L10 VPt, -1% biaxial strain in the (001) plane by PET-OMat-S (machine-learned potential) (remark: without LO-TO splitting) => highest-frequency Γ mode without LO–TO splitting 223 cm^-1
In$_2$Al$_2$PAs$_3$ in #160 by PBEsol (remark: without LO-TO splitting) => highest-frequency Γ mode without LO–TO splitting 365 cm^-1
MgTiZnPt in #216 by MACE-MPA-0 (machine-learned potential) (remark: without LO-TO splitting) => highest-frequency Γ mode without LO–TO splitting 289 cm^-1
TiCoCuAl in Pmm2 by PET-OMat-S (machine-learned potential) (remark: without LO-TO splitting) => highest-frequency Γ mode without LO–TO splitting 340 cm^-1
PbScO$_2$F in #11 by PBEsol (remark: without LO-TO splitting) => highest-frequency Γ mode without LO–TO splitting 549 cm^-1
VNO$_2$F$_6$ in #65, at 2 GPa by rVV10 (remark: doubtful: it relaxed to a cell whose proportions differ from the given one's by over 8%; without LO-TO splitting) => highest-frequency Γ mode without LO–TO splitting 2324 cm^-1
RuIn2 in P4/mmm by PBEsol (remark: without LO-TO splitting) => highest-frequency Γ mode without LO–TO splitting 231 cm^-1
TiCo2Ge in Fm-3m, -1% biaxial strain in the (110) plane by PET-OMat-S (machine-learned potential) (remark: without LO-TO splitting) => highest-frequency Γ mode without LO–TO splitting 261 cm^-1